According to r2SCAN meta-GGA, a (010) slab of titanium orthosilicate [Cmmm] (9.4 Å thick layer) has an EA of 6.67 eV. At the r²SCAN+rVV10 level, a (100) slab of Ga3P2As [C2/m] (11.8 Å thick layer) shows an EA of 3.99 eV. According to r²SCAN+rVV10, a (11-20) slab of NaKTeBr6 [P312] (14.7 Å thick layer) has an EA of 4.87 eV. According to LAK, a (010) slab of BiSc2SbO8 [Cmmm] (10.4 Å thick layer) has an EA of 6.59 eV. At the HSE06 hybrid DFT level, the (11-20) surface of In4AlN3P2 [R3m] (3.7 Å film) shows an EA of 3.38 eV. At the HISS level, a (001) slab of indium gallium sulfide InGaS2 [C2/c] (11.9 Å thick layer) shows an EA of 3.57 eV. According to r²SCAN+D3(BJ)-ATM, a (11-20) slab of yttrium silver selenide YAgSe2 [P-3m1] (12.1 Å thick layer) has an EA of 3.63 eV. According to TASK, a (11-20) slab of beryllium zinc telluride BeZn2Te3 [P3m1] (6.3 Å thick layer) has an EA of 3.02 eV. According to DFT (PBEsol), a (100) slab of CdLiPSe4 [I-4] (12.4 Å thick layer) has an EA of 4.00 eV. According to r2SCAN meta-GGA, a (0001) slab of yttrium bismuth oxide YBiO3 [R-3] (14.8 Å thick layer) has an EA of 3.53 eV. According to r2SCAN meta-GGA, the (010) surface of AgGaO2 [Pna21] (14.2 Å film) has an EA of 5.51 eV. According to HSE06 hybrid DFT, a (101) slab of Rb2TeO2F4 [I4/m] (15.3 Å thick layer) has an EA of 2.14 eV. At the HSE06 hybrid DFT level, a (001) slab of discandium trisulfide [Fddd] (10.9 Å thick layer) shows an EA of 3.71 eV. At the DFT (PBEsol) level, the (110) surface of Fr2Ni3S4 [Fmmm] (5.1 Å film) shows an EA of 2.91 eV. According to BEEF-vdW, a (010) slab of double perovskite strontium yttrium tantalate (11.7 Å thick layer) has an EA of 2.58 eV. According to optB88-vdW, a sheet of HfS2 [R-3m] (2 layers) has an EA of 5.46 eV. At the HSE06 hybrid DFT level, substitutional Sb on the Nb site (Sb_Nb) in a sheet of niobium oxydibromide (on 1 of 8 sublattice sites) shows an EA of 4.88 eV. According to HISS, a (010) slab of double perovskite PtZnLa2O6 (11.4 Å thick layer) has an EA of 4.15 eV. According to r²SCAN+D4, a nanosheet of Ga5InTe4S2 [Cm] (layer count 2) (remark: doubtful) has an EA of 3.91 eV. At the r2SCAN meta-GGA level, a (100) slab of indium gallium aluminum nitride In3GaAl2N6 [C2] (5.0 Å thick layer) shows an EA of 4.19 eV. At the r2SCAN meta-GGA level, a (100) slab of barium strontium tungsten oxide BaSrW2O8 [I-4m2] (3.9 Å thick layer) shows an EA of 2.11 eV. According to HSE06 hybrid DFT, a (100) slab of cadmium zinc sulfide CdZn4S5 [Imm2] (5.8 Å thick layer) has an EA of 3.33 eV. According to DFT (PBEsol), a (11-20) slab of SnGe3S2Se2 [R3m] (9.8 Å thick layer) has an EA of 4.09 eV. According to DFT-LDA, a sheet of ZrPtSe4 [C2/m] (2 layers) has an EA of 4.99 eV. At the DFT (PBEsol) level, Zr substituting for Ti in a sheet of TiCl2 (1 in 12) shows an EA of 3.20 eV. According to DFT (PBEsol), the (100) surface of YScIn2N4 [I-4m2] (9.4 Å film) has an EA of 3.07 eV. At the HSE06 hybrid DFT level, a (100) slab of barium nickel oxide BaNiO2 [Cmcm] (14.1 Å thick layer) shows an EA of 2.69 eV. According to HSE06 hybrid DFT, the (100) surface of Cs2MnF2Cl4 [I4/mmm] (3.4 Å film) has an EA of 4.96 eV. At the r2SCAN meta-GGA level, a (001) slab of magnesium thallium chloride MgTl2Cl4 [C2/m] (15.1 Å thick layer) shows an EA of 2.55 eV. According to HSE12s, a (001) slab of silver orthosilicate [P4_2/n] (9.3 Å thick layer) has an EA of 5.46 eV. At the DFT (PBEsol) level, the (001) surface of Ba5Sb4 [Cmce] (4.5 Å film) shows an EA of 2.02 eV. At the HISS level, the (100) surface of CsLiCl2 [P4/nmm] (12.1 Å film) shows an EA of 1.01 eV.